Formula; Space group; Theory; Remark; Enthalpy of mixing ΔH_mix from the P6/mmm end members BaLaAu4 and SrLaAu4 [meV per atom]
orthorhombic Au8La2SrBa; Immm; vdW-DF; doubtful: it includes the strain energy of another functional's geometry; 2.688